DFT results

According to PBEsol, O2Si (space group P42/mnm) (lattice fixed to that of GeO2) has a frequency of the lowest Γ-point optical mode (negative values denote imaginary frequencies) of 217.8 cm⁻¹, an orientationally averaged electronic relative permittivity εr,∞ of 3.921, an isotropically averaged refractive index n(λ → ∞) of 1.980 and an optical anisotropy Δn (ne − no) of 0.063. Measurements on unstrained O2Si (amorphous) find an electronic permittivity of 2.15 (high-frequency dielectric constant). Measurements on unstrained O2Si (amorphous, fused silica) find a refractive index of 1.459 (fiber). Measurements on unstrained O2Si (quartz, P3121) find a size of the birefringence of 0.00906 (single crystal, at 632.8 nm).

At the PBEsol level, marcasite FeS2 shows a frequency of the lowest Γ-point optical mode (negative values denote imaginary frequencies) of 208.9 cm⁻¹.

At the PBE level, a sheet of WSSe shows a frequency of the lowest Γ-point optical mode (negative values denote imaginary frequencies) of 197.0 cm⁻¹.

According to EAM (force field), alpha-Zr (space group P63/mmc) (under uniaxial strain of +0.5% in the [0001] direction) has a frequency of the lowest Γ-point optical mode (negative values denote imaginary frequencies) of 86.46 cm⁻¹.